Simulation summary

Task: estimate the DFT-r2SCAN result for CaAu2In [P63/mmc].
Answer: quadrupole coupling size (Au) 33.3 MHz and highest NQR line (Au) 16.7 MHz

Task: estimate the DFT-r2SCAN result for Y4Cu3Al [Pmm2].
Answer: plasma frequency 2.73 eV, rms Fermi velocity 2.89 ×10⁵ m/s, resistivity times mean free path 20.8 ×10⁻¹⁶ Ω m², lowest plasma frequency 1.71 eV, highest plasma frequency 3.63 eV and resistivity times mean free path along best axis 12.7 ×10⁻¹⁶ Ω m²

Task: estimate the DFT-r2SCAN result for AlCdLa3S7 [P6_3, no. 173].
Answer: powder d 0.77 pm/V and largest d with pump and harmonic polarised alike 0.92 pm/V

Q: What does r2SCAN+U shifted to the HSE06 gap give for CsMn3O6 [C2, no. 5]?
A: The onset of direct absorption at 10 per μm is 4.36 eV.